zinc-blende Ge0.5Si0.5, Re-for-Si substitution, ordered cell, defect charge -1 by DFT-PBEsol -> Re-Ge bond length (4 nearest Ge atoms) 2.39 Å, Re–Ge bond-stretching force constant (4 nearest Ge neighbours) 12.2 eV/Å²